Computed values

Q: What does r2SCAN give for Ba6Os2ON6 (No. 148)?
A: The plasma frequency is 0.61 eV, the rms Fermi velocity is 1.13 ×10⁵ m/s, the resistivity times mean free path is 162 ×10⁻¹⁶ Ω m², the lowest plasma frequency is 0.56 eV, the highest plasma frequency is 0.70 eV and the resistivity times mean free path along best axis is 124 ×10⁻¹⁶ Ω m².

Q: What does r2SCAN give for Sc2Hf2BiSb (scandium hafnium bismuth antimonide) (No. 107)?
A: The plasma frequency is 3.34 eV, the rms Fermi velocity is 3.27 ×10⁵ m/s, the resistivity times mean free path is 15.5 ×10⁻¹⁶ Ω m², the lowest plasma frequency is 2.74 eV, the highest plasma frequency is 3.61 eV and the resistivity times mean free path along best axis is 13.6 ×10⁻¹⁶ Ω m².

Task: estimate the r2SCAN result for Hf4ZnGeC2 (No. 187).
Answer: plasma frequency 3.71 eV, rms Fermi velocity 4.63 ×10⁵ m/s, resistivity times mean free path 18.8 ×10⁻¹⁶ Ω m², lowest plasma frequency 1.31 eV, highest plasma frequency 4.45 eV and resistivity times mean free path along best axis 13.5 ×10⁻¹⁶ Ω m²

Task: estimate the r2SCAN result for Ca3Ni6PtC2 (R-3m).
Answer: plasma frequency 2.06 eV, rms Fermi velocity 2.76 ×10⁵ m/s, resistivity times mean free path 35.6 ×10⁻¹⁶ Ω m², lowest plasma frequency 2.04 eV, highest plasma frequency 2.12 eV and resistivity times mean free path along best axis 35.1 ×10⁻¹⁶ Ω m²